First-principles data

According to PBEsol ΔSCF on r2SCAN+rVV10 geometries, a surface Ru atom (bonded to 9 Ru, and to Cl and W of the adsorbate; 0.1 Å above the adsorbate-free surface's top heavy atom; one of 2 alike) beside the adsorbed product of the step WCl5 → WCl4* + Cl* on pristine Ru(0001) (coverage 0.99 × 10¹⁴ cm⁻²) (remark: its lab check passed, but had no case like this; the product may have lower forms) has a BE(Ru 3d5/2) relative to the Fermi edge with single-line experimental calibration of 279.72 eV and a Ru 3d5/2 core-level shift with respect to the substrate line of -0.27 eV.
According to RPBE ΔSCF on r2SCAN+rVV10 geometries, a surface Ru atom (bonded to H, 6 Al and 4 Ru, and to C of the adsorbate; level with the adsorbate-free surface's top heavy atom; one of 2 alike) beside intact adsorbed CoCp2 on RuAl(110) (clean surface) (coverage 1.00 × 10¹⁴ cm⁻²) (remark: its lab check passed, but had no case like this; partly dissociated, with a bond stretched by over 18%; its calibration, in a metal, may not carry over; at best metastable, as a reacted form is lower) has a BE(Ru 3d5/2) relative to the Fermi edge with single-line experimental calibration of 278.99 eV.